Calculated properties

When I$_{6}$Na$_{2}$Te (space group R$\bar{3}$) is calculated with PBEsol+D3, the hole mass (harmonic mean over directions) is 0.855 m_e, the shear modulus (Hill average) is 8.33 GPa, the Young's modulus (Hill average) is 21.47 GPa, the elastic constant C11 is 27.67 GPa, the elastic constant C12 is 8.73 GPa and the elastic constant C13 is 13.48 GPa. When a sheet of HfPt2S6 (space group R-3) (2 layers) is calculated with r²SCAN+D3(BJ), the hole mass (harmonic mean over directions) is 1.028 m_e. When a sheet of β-InSe (space group P63/mmc) (2 layers) is calculated with DFT-LDA, the hole mass (harmonic mean over directions) is 2.046 m_e. When As$_{3}$Mg$_{4}$P$_{5}$ (space group P1) is calculated with vdW-DF-cx, the hole mass (harmonic mean over directions) is 0.834 m_e. We ran OFR2 on Bi$_{2}$NaNbO$_{6}$ (space group P2$_{1}$/c) (remark: doubtful) and found that its hole mass (harmonic mean over directions) is 0.814 m_e. We ran DFT-LDA on HfS$_{6}$SnTi (space group Cm) and found that its hole mass (harmonic mean over directions) is 0.854 m_e. When TaGaOBr3Cl (space group P1, No. 1) is calculated with rev-vdW-DF2, the hole mass (harmonic mean over directions) is 0.731 m_e and the energy of mixing from TaGaOCl4 and TaGaOBr4 in the C2 structure is 1.042 meV/atom. When CsLi$_{2}$Mo$_{2}$O$_{8}$Rb (space group P3) is calculated with DFT-LDA (remark: doubtful), the hole mass (harmonic mean over directions) is 5.580 m_e. When YAlCO (space group R-3m) is calculated with DFT (PBEsol), the hole mass (harmonic mean over directions) is 0.403 m_e, the shear modulus (Hill average) is 108.2 GPa, the Young's modulus (Hill average) is 265.6 GPa, the elastic constant C11 is 311.0 GPa and the elastic constant C12 is 76.96 GPa. When CdSr3CaO5 (space group Cm) is calculated with DFT (PBEsol) (remark: doubtful), the hole mass (harmonic mean over directions) is 1.204 m_e. We ran HLE17 on AuBr$_{2}$ClKRb$_{3}$ (space group Pm) (remark: doubtful) and found that its hole mass (harmonic mean over directions) is 4.076 m_e. We ran rVV10 on a free-standing 2D crystal of GaInSe$_{2}$ (space group Pmma) (1-layer slab) (remark: doubtful) and found that its hole mass (harmonic mean over directions) is 3.876 m_e.